1. tetragonal MoZn (I4/mmm): optPBE-vdW electronic density of states near the Fermi level (within about 0.2 eV) 0.397 states/eV per atom
2. monoclinic TiTeSe$_{2}$ (Pm), +3.6% uniaxial deformation along [100], cell otherwise fixed: HSE06+D3(BJ) (remark: doubtful: the average over energy may be far from the value at the Fermi level itself, and can even change the other way) electronic density of states near the Fermi level (within about 0.2 eV) 0.105 states/eV per atom
3. trigonal Nb$_{2}$C (P$\bar{3}$m1): r2SCAN meta-GGA electronic density of states near the Fermi level (within about 0.2 eV) 0.326 states/eV per atom
4. orthorhombic Sn$_{4}$Ge$_{3}$Si$_{3}$ (Imm2): DFT (PBEsol) electronic density of states near the Fermi level (within about 0.2 eV) 0.068 states/eV per atom
5. Ba2PtNi3 (R-3m), -1% uniaxial strain along [0001]: BEEF-vdW electronic density of states near the Fermi level (within about 0.2 eV) 0.443 states/eV per atom
6. Hf2Ti4NiSb (Pm), +0.8% biaxial strain in the (100) plane: HSE06 hybrid DFT electronic density of states near the Fermi level (within about 0.2 eV) 0.648 states/eV per atom, strain energy per atom 1.627 meV per atom, avg. in-plane stress (+ = tension) 1.794 GPa
7. hexagonal Y$_{3}$RuGa$_{3}$Ge$_{2}$ (P$\bar{6}$2m): v2-sregTM electronic density of states near the Fermi level (within about 0.2 eV) 0.343 states/eV per atom
8. hexagonal ScTe (P6$_{3}$/mmc), (0001) in-plane biaxial strain of +2%: r2SCAN meta-GGA electronic density of states near the Fermi level (within about 0.2 eV) 0.609 states/eV per atom, strain energy per atom 5.467 meV per atom, avg. in-plane stress (+ = tension) 1.718 GPa
9. tetragonal TbMnSb$_{2}$ (P4/nmm), +2.4% biaxial strain in (001), no Poisson relaxation: DFT (PBEsol) electronic density of states near the Fermi level (within about 0.2 eV) 2.298 states/eV per atom, spin polarization near the Fermi level -65.23 %, largest atomic spin magnetic moment 5.787 Bohr magnetons, strain energy per atom 12.65 meV per atom, avg. in-plane stress (+ = tension) 3.544 GPa
10. TaPtSe$_{2}$Te$_{2}$, atomically thin sheet: DFT (PBEsol) electronic density of states near the Fermi level (within about 0.2 eV) 0.548 states/eV per atom
11. SrRhNiBiSb (P4/nmm), +6.75% shear strain between [100] and [001]: r2SCAN-L electronic density of states near the Fermi level (within about 0.2 eV) 0.660 states/eV per atom
12. cubic TiMoMn$_{4}$ (F$\bar{4}$3m): LDA+SOC electronic density of states near the Fermi level (within about 0.2 eV) 1.636 states/eV per atom
13. cubic WNi$_{7}$ (Fm$\bar{3}$m), +2.4% uniaxial deformation along [111], cell otherwise fixed: r2SCAN meta-GGA electronic density of states near the Fermi level (within about 0.2 eV) 0.863 states/eV per atom, spin polarization near the Fermi level -43.29 %
14. orthorhombic Mn$_{3}$AlB$_{4}$ (Pmmm), (001) in-plane biaxial strain of +2%: DFT-LDA electronic density of states near the Fermi level (within about 0.2 eV) 0.540 states/eV per atom, spin polarization near the Fermi level 25.93 %, largest atomic spin magnetic moment 1.391 Bohr magnetons, E$_{MAE}$ (easy axis > 0) 0.013 meV per atom, uniaxial magnetocrystalline anisotropy constant K$_{u}$ (positive for easy axis) 0.255 MJ/m³, orbital magnetic moment μ$_{L}$ of the most magnetic species -0.002 Bohr magnetons
15. cubic Li$_{2}$PbSn (F$\bar{4}$3m): MS0 electronic density of states near the Fermi level (within about 0.2 eV) 0.352 states/eV per atom, average Fermi velocity 6.665 10⁵ m/s
16. trigonal Ta$_{2}$W$_{3}$Mo$_{4}$ (P$\bar{3}$m1): BEEF-vdW electronic density of states near the Fermi level (within about 0.2 eV) 0.409 states/eV per atom
17. Ag8Pd (P-3m1): HSEsol electronic density of states near the Fermi level (within about 0.2 eV) 0.235 states/eV per atom
18. cubic Mo$_{3}$Pd (Pm$\bar{3}$n): DFT-LDA electronic density of states near the Fermi level (within about 0.2 eV) 1.005 states/eV per atom
19. tetragonal TaAu$_{3}$ (I4/mmm): DFT (PBEsol) electronic density of states near the Fermi level (within about 0.2 eV) 0.367 states/eV per atom, average Fermi velocity 5.493 10⁵ m/s, VRH shear modulus G 57.02 GPa, Hill-averaged Young's modulus 156.8 GPa, stiffness matrix element C11 273.7 GPa, stiffness matrix element C12 152.4 GPa
20. MnFe5Pt2 (I4/mmm): DFT (PBEsol) electronic density of states near the Fermi level (within about 0.2 eV) 1.166 states/eV per atom, spin polarization near the Fermi level -31.53 %, largest atomic spin magnetic moment 2.953 Bohr magnetons, E$_{MAE}$ (easy axis > 0) 0.647 meV per atom, uniaxial magnetocrystalline anisotropy constant K$_{u}$ (positive for easy axis) 8.243 MJ/m³, orbital magnetic moment μ$_{L}$ of the most magnetic species 0.093 Bohr magnetons
21. Ta3W4 (R3m): r2SCAN meta-GGA electronic density of states near the Fermi level (within about 0.2 eV) 0.586 states/eV per atom
22. HfTiMo2N2 (Pm): WC electronic density of states near the Fermi level (within about 0.2 eV) 0.453 states/eV per atom
23. monoclinic TiSn$_{2}$S$_{2}$Te$_{2}$Se$_{2}$ (C2/m): rev-vdW-DF2 electronic density of states near the Fermi level (within about 0.2 eV) 0.334 states/eV per atom
24. tetragonal Mn$_{2}$AlGa (P4/mmm): DFT-LDA electronic density of states near the Fermi level (within about 0.2 eV) 0.560 states/eV per atom, average Fermi velocity 3.934 10⁵ m/s, spin polarization near the Fermi level -37.11 %, largest atomic spin magnetic moment 2.117 Bohr magnetons, E$_{MAE}$ (easy axis > 0) 0.143 meV per atom, uniaxial magnetocrystalline anisotropy constant K$_{u}$ (positive for easy axis) 1.865 MJ/m³